Calculated properties

Cu4PtNb (space group F-43m), Au substituting for Cu (Au_Cu), site fraction 1/16
functional: HISS
average DOS within approximately ±0.4 eV of the Fermi level: 0.344 states/eV per atom

Hf6ZrNbN8 (space group P3m1), C substituting for N (site 7 of 8), 12.5% C
functional: HSE06
average DOS within approximately ±0.4 eV of the Fermi level: 0.189 states/eV per atom